Simulation summary

r2SCAN predicts that Y₂₃ScPd₄Ni₄ (Pm) has a calculated highest occupied to lowest unoccupied eigenvalue gap of 0.000 eV.
HSE06 gives a Sb atom occupying a Te lattice site (Sb_Te) in Cs₃RbTe₂ (P4̄m2) (substitution level 1/8) a calculated highest occupied to lowest unoccupied eigenvalue gap of 1.004 eV, a total magnetization of the cell of 1 μB and a maximum site-projected spin moment of 0.464 μB.
LDA predicts that AsTe₂ (P2₁) has a calculated highest occupied to lowest unoccupied eigenvalue gap of 0.000 eV.
PBEsol predicts that In substituting for Sn in Zn2SnGeAs4 (I-4) (1 in 5) has a calculated highest occupied to lowest unoccupied eigenvalue gap of 0.000 eV.
HSE03 gives a Se atom occupying a Si lattice site (Se_Si) in HP3-silicon disulfide (substitution level 1/8) a calculated highest occupied to lowest unoccupied eigenvalue gap of 1.213 eV.
PBEsol gives a K atom occupying a Cs lattice site (K_Cs) in Cs₂NpBr₆ (Fm3̄m) (substitution level 1/8) (remark: doubtful) a calculated highest occupied to lowest unoccupied eigenvalue gap of 0.338 eV.
DD-r2SCANH predicts that neutral interstitial H (Hᵢ) in Tl₂InBiBr₆ (R3) (30-atom simulation cell) has a calculated highest occupied to lowest unoccupied eigenvalue gap of 1.551 eV, a total magnetization of the cell of 1 μB and a maximum site-projected spin moment of 0.324 μB.
vdW-DF-cx gives a N atom occupying an O lattice site (N_O) (next to 1 Co, 1 Cu and 2 Ni) in CuCoNiO₄ (Imma) (substitution level 1/16) a calculated highest occupied to lowest unoccupied eigenvalue gap of 0.000 eV.
PBEsol predicts that InGa₅AlAs₇ (R3m) has a calculated highest occupied to lowest unoccupied eigenvalue gap of 0.129 eV.
LDA predicts that Sb substituting for Zn (next to 1 Se and 3 Te) in MgZn3Se2Te2 (P3m1) (1 in 12) has a calculated highest occupied to lowest unoccupied eigenvalue gap of 0.000 eV.
HSE06 predicts that a neutral vacancy on the Ge sublattice (V_Ge) (site 3 of 9) in Sn₄Ge₉Si₃ (P1) (32-atom simulation cell) has a calculated highest occupied to lowest unoccupied eigenvalue gap of 0.000 eV.
HSE06 gives a Br atom occupying a Te lattice site (Br_Te) (site 1 of 3) in Ag₈SeTe₃ (P1) (substitution level 1/6) a calculated highest occupied to lowest unoccupied eigenvalue gap of 0.000 eV.
r2SCAN gives a Sb atom occupying a Te lattice site (Sb_Te) (site 2 of 5) in MgHg₅SeTe₅ (P1) (substitution level 1/15) a calculated highest occupied to lowest unoccupied eigenvalue gap of 0.000 eV.
PBEsol gives a Pb atom occupying an In lattice site (Pb_In) (site 3 of 4) in In₄Al₃P₃As₄ (Cm) (substitution level 1/12) a calculated highest occupied to lowest unoccupied eigenvalue gap of 0.000 eV.
TPSS gives a Ga atom occupying a Hg lattice site (Ga_Hg) in NiHgF₆ (R3̄) (substitution level 1/4) a calculated highest occupied to lowest unoccupied eigenvalue gap of 0.000 eV.
evGW0@r2SCAN gives a neutral H interstitial in CsNaPbF6 (P312) (27-atom cell) a calculated highest occupied to lowest unoccupied eigenvalue gap of 4.237 eV.
PBEsol+SOC predicts that a Cr atom occupying a Ga lattice site (Cr_Ga) in zinc-blende gallium nitride (F4̄3m) (Cr doping level: 12.5%) has a calculated highest occupied to lowest unoccupied eigenvalue gap of 0.000 eV.
HSE06+D3(BJ) gives a neutral vacancy on the C sublattice (V_C) (next to 2 C) in C₃Se₂Cl₄ (P2₁/m) (36-atom simulation cell) a calculated highest occupied to lowest unoccupied eigenvalue gap of 1.158 eV, a total magnetization of the cell of 0.000 μB and a maximum site-projected spin moment of 0.498 μB.
DD-r2SCANH gives a neutral Cd-on-Ni antisite defect (Cd_Ni) in NiCdF₆ (R3̄) (32-atom simulation cell) a calculated highest occupied to lowest unoccupied eigenvalue gap of 2.523 eV, a total magnetization of the cell of 2 μB and a maximum site-projected spin moment of 0.312 μB.
r2SCAN gives a P atom occupying a S lattice site (P_S) (site 3 of 4) in BaAl₄S₇ (Pmn2₁) (substitution level 1/14) a calculated highest occupied to lowest unoccupied eigenvalue gap of 1.153 eV.
HSE06+D3(BJ) predicts that a neutral vacancy on the Mo sublattice (V_Mo) (next to 2 S, 2 Se and 2 Te) in Mo₃S₃Se₂Te (P1) (36-atom simulation cell) has a calculated highest occupied to lowest unoccupied eigenvalue gap of 0.365 eV, a total magnetization of the cell of 2 μB and a maximum site-projected spin moment of 0.366 μB.
MS2 gives a Ge atom occupying a Mo lattice site (Ge_Mo) in beta-molybdenum disilicide (P6₂22) (substitution level 1/9) a calculated highest occupied to lowest unoccupied eigenvalue gap of 0.000 eV.
DD-r2SCANH gives a neutral Al-on-P antisite defect (Al_P) (site 2 of 2) in GaAl₅N₄P₂ (Cm) (24-atom simulation cell) a calculated highest occupied to lowest unoccupied eigenvalue gap of 0.000 eV.
HSE06 predicts that SnSi₈C (P1) has a calculated highest occupied to lowest unoccupied eigenvalue gap of 0.079 eV.